Calculated properties

Σ5 (310)[001] symmetric tilt grain boundary in L12 Al3Sc by PBEsol (remark: not checked against measurements) → excess energy of the grain boundary per unit area 0.972 J m-2
amorphous MoO3 with 4.1 OH per nm² (a model of molybdenum's native oxide), MoO2Cl2 adsorbed on a full inhibitor layer of butylphosphonic acid (bound by BuPO3H2 + OH* → PC4H10O3* + H2O; 3.4 per nm²), 1.46 nm² cell by transition-state theory on r²SCAN+rVV10 (remark: not checked against measurements; one patch of a glass that a learned potential made; with estimated vibrations) → log10 k_des (k_des in s⁻¹) for desorption of the intact molecule at 250 °C 11.7
wurtzite GaN with Mg on 2.08% of the cation sites and O on 2.08% of the anion sites, stress-free, one quasi-random Ga47MgN47O cell by HSE06 (remark: not checked against measurements) → c-axis longitudinal acoustic velocity with piezoelectric stiffening 8.13 km/s
Ta₃B₂ (P4/mbm, no. 127), averaged over orientations, single crystal with fully diffuse surfaces by RPBE + a Boltzmann size-effect model (remark: not checked against measurements; its bulk resistivity comes from a calculation that missed its lab check) → square-wire resistivity at 295 K and 5 nm linewidth 42.0 uOhm cm, square-wire resistivity at 295 K and 10 nm linewidth 26.2 uOhm cm, square-wire resistivity at 295 K and 20 nm linewidth 18.0 uOhm cm, square-wire resistivity at 295 K and 50 nm linewidth 13.2 uOhm cm
the reaction TiBr4* + Si* → TiBr3* + SiBr* on Si-terminated C54-TiSi2(111) by harmonic transition-state theory on rev-vdW-DF2 (remark: this method missed its lab check on barriers; the barrier may be too low, as DFT didn't follow the whole path) → log10(k_rev/s⁻¹) at 300 °C, per site at unit coverages 7.3
amorphous In-Ga oxide (In:Ga = 1:2), O atom (bonded to 2 In and 1 Ga; 3.62 Å from the defect) at interstitial H (charge -1; as a hydroxyl; nearest metals In at 2.6 Å, In at 2.8 Å, Ga at 2.9 Å, Ga at 3.0 Å and Ga at 3.4 Å) by LAK on r²SCAN geometries (remark: such values missed their lab check; a learned potential made the glass; metals trap two of the electrons, and in HSE06 such forms are almost never as stable as charge +1) → C_Q(¹⁷O) 4.72 MHz
decomposition of adsorbed BN(C(CH₃)(NCH₃))(CH₃) to adsorbed Me-amd and an adsorbed boron atom on Ru(101̄1), Me-amd: N,N'-dimethylacetamidinate by RPBE//rev-vdW-DF2 (remark: not checked against measurements) → reaction energy for separately adsorbed reactants and products 0.50 eV
the aqueous cleavage of the Si-Si bond of Si(NH2)3-SiH3 (a cluster model of silicon-rich nitride) by HF, 3 further explicit waters, etchant at 1 mol/L, an alternative to the lowest path found, associative path by DLPNO-CCSD(T)/CBS//B3LYP-D4 plus ωB97M-V/SMD solvation (remark: this method missed its lab check) → Gibbs free energy barrier at 25 °C (largest rise from the reactants or any preceding minimum) 81.3 kJ/mol
aqueous half-reaction [MoF(OH)3(H2O)2] + H⁺ + e⁻ ⇌ [MoF(OH)2(H2O)3] by r²SCAN-D4/SMD//B3LYP-D4 with 12 explicit outer waters (remark: the method's mean absolute error on like measurements is 0.30 V) → E⁰ vs. standard hydrogen electrode -0.30 V
AlN (P63mc), Sb on Al's site at the I1 stacking fault on (0001), charge 0 by PBEsol on r²SCAN geometries (remark: not checked against measurements; a lower structure may be missing) → segregation energy at the site closest to the fault plane (negative = bound) -0.268 eV
bare Ta(110), C atom (in C2H3O; bonded to O and C, and to 3 Ta of the surface) of reacted acetic acid (split into C2H3O (on Ta) and OH (on Ta)), coverage 0.81 per nm² by RPBE ΔSCF on r²SCAN+rVV10 geometries (remark: other products may be lower) → binding energy of the C 1s photoemission line (zero at the Fermi level, calibrated using one measured line) 284.70 eV
a 4-atom Ta cluster on monolayer 1T-HfS2, lowest form found, unreacted with the surface by r²SCAN+rVV10 (remark: this method missed its lab check; rests on an intact structure that is metastable against reacting with the surface) → average adatom–adatom binding energy per atom of the cluster, isolated-adatom reference (positive = attractive) 0.45 eV, energy per atom relative to the bulk metal 2.67 eV, cluster binding energy per atom with respect to atoms in vacuum (> 0 if bound) 5.63 eV, fragmentation energy, N → 2 + 2 atoms, both fragments adsorbed 3.36 eV
monoclinic HfO2 (P21/c), F on O's site next to a vacancy of O, on the O site with 4 Hf neighbours at a mean 2.20 Å and the O site with 3 Hf neighbours at a mean 2.08 Å, net spin 1 μB at charge 0 and 0 μB at charge -1 by DD-r²SCAN (remark: such barriers missed their lab check, and real ones can be far lower) → classical barrier to electron trapping by the defect in charge state 0, from configuration-coordinate curves 0.00 eV, electron capture barrier from Marcus theory (initial charge state 0) 0.00 eV
isolated Ga⁰–Mo⁰ atom pair, lowest electronic state found, positive if the Mo end is positive by scalar-relativistic r²SCAN → dipole moment at a separation of 1.3 Å 2.73 D, dipole moment at a separation of 1.4 Å 2.92 D, dipole moment at a separation of 1.5 Å 2.87 D, dipole moment at a separation of 1.6 Å 2.76 D, dipole moment at a separation of 1.8 Å 2.65 D, dipole moment at a separation of 2 Å 0.89 D
alpha-alumina (R3̄c, no. 167), nitrogen–carbon defect pair (NO–CAl), in its lowest form at each charge by DD-r²SCAN (remark: not checked against measurements) → P_min (q = 0), lowest principal value of the elastic dipole tensor P_ij (P > 0 for expansion) -4.8 eV, intermediate eigenvalue of the elastic dipole tensor in charge state 0 (positive for lattice expansion) -2.2 eV, largest eigenvalue of the defect force-dipole tensor at charge 0 (positive when the defect expands the lattice) 10.3 eV
silicon-terminated CoSi₂(100) (C1, CaF2 prototype) carrying one chemisorbed or physisorbed Cl atom per cell, 113 Å² surface cell by r²SCAN (remark: the bare face reconstructs in this cell) → mean Si-Cl nearest-neighbour distance for bonds between added atoms and the substrate 2.12 angstrom